DFT results

InP(100)–GdSi interface by r2SCAN with HSE06 band edges (remark: this method failed a lab check: a barrier's change between two contacts on one III–V crystal; this method failed a lab check: a barrier's change between two nitrides or other such compounds on Si or Ge; 4f levels left out) -> electron barrier -0.04 eV, hole barrier 1.38 eV
crystalline Pd3Ti electrode on a-Al2O3 by r2SCAN (remark: a learned potential made the glass; this method failed its lab check) -> effective work function 4.515 eV
P-43m Cu3TaS4(110) on R3c BiAlO3(11-20) by r2SCAN+rVV10 with HSE06 band edges -> valence offset (film less substrate) 1.61 eV
a-B0.5Ti0.5O1.5N0.17/4H-SiC by r2SCAN (remark: a learned potential made the glass) -> insulator density 2.606 g/cm³, insulator's optical permittivity 3.680
TiRe on 3C-SiC(110) by r2SCAN -> interface energy 1.27 J/m²
4H-SiC(0001)–NbH2 interface by r2SCAN -> interface energy 1.37 J/m²
Pd2B(010) (Pnnm) on YScO3(001) (Pnma) by r2SCAN+rVV10 with HSE06 band edges (remark: this method failed a lab check: a barrier's change between two metals on one substrate) -> electron barrier 3.60 eV, hole barrier 2.70 eV
ZnSe(100) (F-43m)/CdSnP2(100) (I-42d) heterointerface, coincidence cell 3 by r2SCAN+rVV10 (remark: not checked against measurements) -> valence offset (film less substrate) -0.08 eV, conduction offset (film less substrate) 0.86 eV
HfO2(001) (P42/nmc)/Si2N2O(110) (Cmc21) heterointerface by r2SCAN+rVV10 with HSE06 band edges -> valence offset (film less substrate) -1.31 eV, conduction offset (film less substrate) -1.66 eV
a-La0.8Si0.2O1.6/4H-SiC by r2SCAN with hybrid band edges (remark: a learned potential made the glass; this method failed a lab check: barrier for electrons) -> electron barrier 0.902 eV
P-4m2 AlInP2(001) [zincblende (100)] on F-43m AlAs(100), fit 2 by r2SCAN+rVV10 with HSE06 band edges (remark: not checked against measurements) -> valence offset (film less substrate) -0.12 eV, conduction offset (film less substrate) 0.08 eV
Al in place of Si at the interface of SiO2 on 4H-SiC(0001), 1.74×10¹⁴ per cm² by r2SCAN (remark: energies inside the insulator are largely the cost of charging the slab; an idealized interface; this method failed its lab check) -> energy relative to the main interface site (in place of Si, in the interior of 4H-SiC) 0.51 eV, energy relative to the main interface site (in place of Si, in the fifth atomic layer of 4H-SiC) 0.50 eV, energy relative to the main interface site (in place of Si, in the third atomic layer of 4H-SiC) 0.30 eV, energy relative to the main interface site (in place of Si, in the first atomic layer of 4H-SiC) 0.00 eV, energy relative to the main interface site (in place of Si, in the interior of SiO2) 1.50 eV
LiCl(001)–Ag(111) interface by r2SCAN+rVV10 (remark: this method failed a lab check: a work of adhesion's change between two substrates) -> work of separation 0.37 J/m², work of adhesion (at most twice the metal's surface energy) 0.37 J/m², contact angle 135 degrees
Si0.71875Ge0.28125/Si0.53125Ge0.46875 on Si0.5Ge0.5(001) by HSE06 with spin–orbit coupling -> electron barrier from the first layer into the second 0.181 eV, hole barrier from the first layer into the second -0.108 eV, calculated first layer's gap 0.883 eV, calculated second layer's gap 0.955 eV
interface between TiN(111) and Si(111) by HSE06 (remark: an idealized interface; the same calculation in r2SCAN failed its lab check) -> electron barrier 0.26 eV, hole barrier 0.89 eV
Sn(100) on B2O3(01−11) (trigonal boria structure) by r2SCAN+rVV10 (remark: this method failed a lab check: a work of adhesion's change between two substrates) -> work of separation 0.22 J/m², work of adhesion (at most twice the metal's surface energy) 0.22 J/m², contact angle 129 degrees
Ti2AlN on Ge(001) by r2SCAN -> interface energy -0.30 J/m²
H_i at the PtSi(110)/Si(111) interface, 1.3×10¹⁴ atoms/cm² by HSE06 (remark: another sort of site lies lower; a lone dopant may differ; an idealized interface; the same calculation in r2SCAN failed its lab check) -> segregation energy (from the interior of Si) -1.45 eV, segregation energy (from the interior of PtSi) -1.22 eV, partition energy (inside PtSi less inside Si) -0.23 eV, shift of the electron barrier (doped less clean) 0.14 eV
W3Cd electrode on a-ZrO2 by r2SCAN (remark: a learned potential made the glass) -> work function of the parted electrode 4.030 eV, unrelaxed work of separation 1.238 J/m²
BeO(11-20) (P63mc) deposited on Ag2O(110) (Pn-3m) by r2SCAN+rVV10 -> work of separation 0.87 J/m², shortest distance across 1.64 Å, interface dipole 0.62 eV
NbSe2(0001) (P63/mmc) deposited on Ta2O5(111) (C2/c) by r2SCAN+rVV10 -> shortest distance across 2.92 Å, interface dipole -0.23 eV
SiO2(10-10) (P3221) deposited on NiSi2(110) (Fm-3m) by r2SCAN+rVV10 (remark: this method missed its lab check) -> static permittivity of the film along the normal 4.59
I-42d CuAlS2(110) on Fm-3m SrSe(100) by r2SCAN+rVV10 -> work of separation 0.52 J/m², shortest distance across 2.48 Å, interface dipole 1.68 eV
Pnma Ni3B(001) on C2/m TiO(201) by r2SCAN+rVV10 -> work of separation 3.79 J/m², shortest distance across 1.89 Å, contact potential 2.08 eV